DFT results

[r2SCAN] LaNi8 [R-3m]: D_calc = 8.59 g cm⁻³, energy relative to competing phases = 119 meV/atom, cohesive energy (E_coh) = 4.61 eV per atom, total DOS at the Fermi energy = 0.84 per eV per atom
[r2SCAN+U] Ba₂LaNiO₅ [Ima2]: D_calc = 6.32 g cm⁻³, energy relative to competing phases = 15 meV/atom
[r2SCAN] CsCu(ClO4)Cl2 [Cmcm]: D_calc = 3.10 g cm⁻³, energy relative to competing phases = 76 meV/atom, cohesive energy (E_coh) = 2.93 eV per atom
[r2SCAN+U] BaMnF₆ [R-3m]: D_calc = 4.61 g cm⁻³, energy relative to competing phases = -209 meV/atom [experimental value: density 4.58 g/cm³ (BaGeF6 type, X-ray density)]
[rev-vdW-DF2] Na₂RhH₂ [I4/mmm]: D_calc = 3.86 g cm⁻³, energy relative to competing phases = 158 meV/atom, total DOS at the Fermi energy = 0.31 per eV per atom
[r2SCAN+U] Na₂Ca₃V₂F₁₂ [C2/m]: D_calc = 3.14 g cm⁻³, energy relative to competing phases = 42 meV/atom
[r2SCAN] LaRhC₂ [P4₁]: D_calc = 7.27 g cm⁻³, energy relative to competing phases = -56 meV/atom, cohesive energy (E_coh) = 6.60 eV per atom, total DOS at the Fermi energy = 0.06 per eV per atom
[PBE] L21 Rh₂MnGe: D_calc = 9.88 g cm⁻³, energy relative to competing phases = -18 meV/atom, cohesive energy (E_coh) = 5.18 eV per atom, total DOS at the Fermi energy = 0.53 per eV per atom